DFT results

Calculations on neutral O_i in cubic STO (40-atom supercell) with DFT-r2SCAN yield a net spin magnetic moment per cell of 2 Bohr magnetons and a largest on-site spin moment of 1.044 Bohr magnetons.
With DFT-r2SCAN, we obtain for a 2D sheet of In2Sb2Te5Se (remark: doubtful: it includes the strain energy of another functional's geometry) a mixing energy relative to isostructural InSbTe3 and InSbSe3 sheets of 20.24 meV/atom.